DFT results

* Cr<sub>2</sub>La<sub>2</sub>C<sub>3</sub> (C2/m, no. 12): PBEsol average DOS within approximately ±0.2 eV of the Fermi level 0.615 states/eV per atom
* LiSe<sub>8</sub> (Cm, no. 8): HSE06 (remark: doubtful: the average over energy may be far from the value at the Fermi level itself, and can even change the other way) average DOS within approximately ±0.2 eV of the Fermi level 0.175 states/eV per atom
* tin diselenide (P6<sub>3</sub>/mmc, no. 194): LDA (remark: doubtful) average DOS within approximately ±0.2 eV of the Fermi level 0.271 states/eV per atom, energy per atom referenced to the I4/mcm structure 59.44 meV atom⁻¹
* Ni<sub>5</sub>Ir (P-62m, no. 189), at 16 gigapascals: HSEsol (remark: doubtful: the cell isn't fully relaxed) average DOS within approximately ±0.2 eV of the Fermi level 0.426 states/eV per atom, spin polarization near the Fermi level -49.54 %, largest atomic spin magnetic moment 0.944 μ_B
* PtReHf<sub>2</sub> (P4/mmm, no. 123): BEEF-vdW average DOS within approximately ±0.2 eV of the Fermi level 0.520 states/eV per atom, avg. Fermi velocity v<sub>F</sub> 4.814 10⁵ m/s
* sudovikovite (platinum diselenide), +5.4% [1-100]/[11-20] shear strain: r2SCAN+D3(BJ) average DOS within approximately ±0.2 eV of the Fermi level 0.164 states/eV per atom, avg. Fermi velocity v<sub>F</sub> 3.603 10⁵ m/s, elastic strain energy 12.01 meV atom⁻¹, shear stress component 3.372 GPa
* CuLaMg<sub>2</sub>Ba (P4/mmm, no. 123): r²SCAN average DOS within approximately ±0.2 eV of the Fermi level 0.869 states/eV per atom
* Al<sub>4</sub>CuCo<sub>2</sub>Rh (R-3m, no. 166): r²SCAN average DOS within approximately ±0.2 eV of the Fermi level 0.601 states/eV per atom
* Au<sub>3</sub>Ta<sub>5</sub> (P4/mmm, no. 123), lattice parameters set to Zr<sub>5</sub>Au<sub>3</sub> values: r²SCAN average DOS within approximately ±0.2 eV of the Fermi level 1.254 states/eV per atom
* Pt<sub>6</sub>Ti<sub>2</sub>B (Fm-3m, no. 225): PBEsol average DOS within approximately ±0.2 eV of the Fermi level 1.526 states/eV per atom, spin polarization near the Fermi level 11.70 %, largest atomic spin magnetic moment 0.197 μ_B
* LaCd2SiN (Cmcm): PBEsol average DOS within approximately ±0.2 eV of the Fermi level 0.255 states/eV per atom
* TaAlCo4Mo2 (P-4m2): r²SCAN (remark: doubtful: the average over energy may be far from the value at the Fermi level itself, and can even change the other way) average DOS within approximately ±0.2 eV of the Fermi level 0.365 states/eV per atom
* CoCa<sub>8</sub> (Fm-3m, no. 225), -1.5% strain applied along the [110] axis: r²SCAN (remark: doubtful) average DOS within approximately ±0.2 eV of the Fermi level 0.756 states/eV per atom
* Pd4AuDy (No. 216): HISS (remark: doubtful: the cell isn't fully relaxed) average DOS within approximately ±0.2 eV of the Fermi level 1.292 states/eV per atom, spin polarization near the Fermi level -82.23 %, largest atomic spin magnetic moment 5.029 μ_B
* VNbSSe<sub>3</sub> (P3m1, no. 156): LDA (VWN) average DOS within approximately ±0.2 eV of the Fermi level 0.706 states/eV per atom, largest atomic spin magnetic moment 0.003 μ_B
* Al<sub>2</sub>RhRu<sub>2</sub>Mo (P4mm, no. 99): SG4 average DOS within approximately ±0.2 eV of the Fermi level 0.566 states/eV per atom
* Ru<sub>5</sub>Cr (P-62m, no. 189): PBEsol average DOS within approximately ±0.2 eV of the Fermi level 0.850 states/eV per atom
* InY2Pd3 (P4/mmm): LDA (remark: doubtful: the k-mesh, or the interpolation on it, may be too coarse) average DOS within approximately ±0.2 eV of the Fermi level 0.540 states/eV per atom
* TaSSe, 2D form, uniaxial strain of +3% parallel to the shortest primitive vector, no Poisson relaxation: PBEsol average DOS within approximately ±0.2 eV of the Fermi level 0.814 states/eV per atom, elastic strain energy 9.060 meV atom⁻¹, 2D uniaxial stress σ (positive in tension) 3.097 N/m
* Ir<sub>2</sub>Nb<sub>3</sub>Zr<sub>3</sub> (Pmm2, no. 25), lattice parameters set to Ti<sub>3</sub>Nb<sub>3</sub>Ir<sub>2</sub> values: LDA average DOS within approximately ±0.2 eV of the Fermi level 0.745 states/eV per atom
* ordered Ir<sub>2</sub>Mg<sub>0.5</sub>Zn<sub>0.5</sub>Al (I4/mmm, no. 139): r²SCAN average DOS within approximately ±0.2 eV of the Fermi level 0.259 states/eV per atom
* Zr<sub>2</sub>Mn<sub>2</sub>CSi<sub>2</sub> (I4/mmm, no. 139): LDA average DOS within approximately ±0.2 eV of the Fermi level 0.737 states/eV per atom, spin polarization near the Fermi level -21.51 %, largest atomic spin magnetic moment 0.657 μ_B
* ordered La<sub>3</sub>In<sub>0.5</sub>Ga<sub>0.5</sub> (P-6m2, no. 187), at 3 gigapascals: r²SCAN average DOS within approximately ±0.2 eV of the Fermi level 1.114 states/eV per atom
* AlTaSe4 (P2/m): rev-vdW-DF2 average DOS within approximately ±0.2 eV of the Fermi level 0.199 states/eV per atom